Calculated properties

| crystal | space group | functional | result |
|---|---|---|---|
| C3 Li2 N3 Na1 O3 | Cm, monoclinic | MACE-MPA-0+D3(BJ) (machine-learned potential) | highest zone-centre vibration of the computed cell 2269 cm⁻¹; energy of mixing from NaNCO and LiNCO in the R3m structure 1.195 meV/atom |
| Ba1 Ca1 Nb1 O6 Ti1 | P4mm, tetragonal | MACE-MPA-0 (machine-learned potential) | highest zone-centre vibration of the computed cell 585.6 cm⁻¹ |
| C1 O4 Si1 | P321, trigonal | SevenNet-l3i5 (machine-learned potential) | highest zone-centre vibration of the computed cell 1308 cm⁻¹ |
| 3C-SiC | F-43m | GGA-PBEsol | highest zone-centre vibration of the computed cell 812.2 cm⁻¹ |
| ordered BeSe0.75S0.25 | P-43m, cubic | r²SCAN | highest zone-centre vibration of the computed cell 627.1 cm⁻¹; energy of mixing from BeSe and BeS in the F-43m structure 11.37 meV/atom |
| ordered InSb0.25As0.25P0.5 | P-42m, tetragonal | GGA-PBE | highest zone-centre vibration of the computed cell 277.6 cm⁻¹; energy of mixing from In4Sb3As and In4AsP3 in the P-43m structure 27.97 meV/atom |
| Al2 Ga1 O6 Sc1 | P21/c, monoclinic | MACE-MPA-0 (machine-learned potential) | highest zone-centre vibration of the computed cell 746.5 cm⁻¹ |
| cadmium(II) telluride | - | GGA-PBE | highest zone-centre vibration of the computed cell 138.0 cm⁻¹ |
| ordered RbMg0.5Zn0.5H3 | Fm-3m, cubic | PET-MAD-S 1.6 (machine-learned potential) | highest zone-centre vibration of the computed cell 1213 cm⁻¹; energy of mixing from RbMgH3 and RbZnH3 in the Pm-3m structure 10.05 meV/atom |
| GeO2 | P1 | GGA-PBEsol | highest zone-centre vibration of the computed cell 960.0 cm⁻¹ |
| ordered SnSe0.5S0.5 | P4/mmm, tetragonal | LDA | highest zone-centre vibration of the computed cell 108.8 cm⁻¹ |
| Bi2 In1 S2 Sb1 Te4 | Pm, monoclinic | r²SCAN+rVV10 | highest zone-centre vibration of the computed cell 219.6 cm⁻¹ |
| Li2CO3 | C2/m | GGA-PBE | highest zone-centre vibration of the computed cell 1447 cm⁻¹ |
| MoO3 | Pm-3m | RPBE | highest zone-centre vibration of the computed cell 933.9 cm⁻¹ |
| tetragonal strontium zirconium oxide | - | GGA-PBEsol | highest zone-centre vibration of the computed cell 798.2 cm⁻¹ |
| ordered Mg3Sb0.5As1.5 | Cm, monoclinic | r²SCAN | highest zone-centre vibration of the computed cell 345.2 cm⁻¹; energy of mixing from Mg3Sb2 and Mg3As2 in the P-3m1 structure 18.25 meV/atom |
| Ge1 Ni1 Pt7 Si7 | Pm, monoclinic | PET-OMat-S (machine-learned potential) | highest zone-centre vibration of the computed cell 412.9 cm⁻¹; energy of mixing from Ni8GeSi7 and Pt8GeSi7 in the Pm structure 4.897 meV/atom |
| ordered ZrSn0.5Ge0.5SiN4 | Pm, monoclinic | PET-OMat-S (machine-learned potential) | highest zone-centre vibration of the computed cell 956.9 cm⁻¹ |
| C3 Ge1 N8 Sn2 | Pm, monoclinic | PET-OMat-S+D3(BJ) (machine-learned potential) | highest zone-centre vibration of the computed cell 1245 cm⁻¹ |
| ordered Mg0.4Cd0.4Hg0.2Se | C2, monoclinic | GGA-PBEsol | highest zone-centre vibration of the computed cell 278.2 cm⁻¹ |
| C5 Si3 | P-43m, cubic | GGA-PBE | highest zone-centre vibration of the computed cell 882.2 cm⁻¹; energy of mixing from C and Si in the Fd-3m structure 150.0 meV/atom |
| thallium indium sulfide | I222, orthorhombic | PET-OMat-S (machine-learned potential) | highest zone-centre vibration of the computed cell 301.3 cm⁻¹ |
| ordered Hf0.5Zr0.25Ti0.25O2 | P-42m, tetragonal | GGA-PBE | highest zone-centre vibration of the computed cell 716.9 cm⁻¹; energy of mixing from Zr3TiO8 and Hf3TiO8 in the P-43m structure 0.476 meV/atom |
| Cs1 Hg1 S3 Sb1 | Cmc21, orthorhombic | PET-OMat-S (machine-learned potential) | highest zone-centre vibration of the computed cell 319.5 cm⁻¹ |